Calculated properties

## isolated system of one neutral argon atom and one neutral tungsten atom, lowest electronic state found, positive if the W end is positive
scalar-relativistic r²SCAN results
dipole moment (0.3 Å apart): -2.16 D
dipole moment (0.35 Å apart): -2.19 D
dipole moment (0.4 Å apart): -2.85 D
dipole moment (0.45 Å apart): -2.73 D
dipole moment (0.5 Å apart): -2.72 D
dipole moment (0.6 Å apart): -2.38 D